Q: What does r2SCAN+rVV10 give for a Si atom (in Cl2HOSi; bonded to O and 2 Cl, and to O of the surface) of the adsorbed product of the step O-SiCl3* + H2O → O-SiCl2(OH)* + HCl (earlier: SiCl4 binds at O-H and loses Cl as HCl) on α-cristobalite SiO2(101) surface with 4.9 single silanol groups per nm² (adsorbed at a surface density of 0.61 × 10¹⁴ per cm²) (remark: the product may have lower forms)?
A: The d(Si–O) is 1.62 angstrom, the length of the shortest silicon–chlorine bond is 2.02 angstrom, the maximum Si–Cl bond length is 2.03 angstrom, the Si–O bond length to the surface is 1.60 angstrom and the height h above the top non-H atom of the adsorbate-free slab is 1.2 angstrom.